{"compound": "amorphous SiO2 surface with 4.1 OH groups per nm²", "system": "band of the Hf-N stretch of N bonded to two C and Hf (mixed with the N-C stretch of CH2 bonded to C and N; the 2nd highest in wavenumber of 3 such; one mode per cell) at the reacting site after the step O-H* + Hf(NEtMe)4 → O-Hf(NEtMe)3* + HNEtMe, 1.5 nm² supercell", "method": "r2SCAN+rVV10", "remark": "such values missed their lab check in r2SCAN+rVV10; one small patch, and a learned potential made the glass; the product may have lower forms", "harmonic normal-mode frequency [cm^-1]": 534, "harmonic wavenumber ν̃ of the deuterated analogue (D instead of H) [cm^-1]": 481}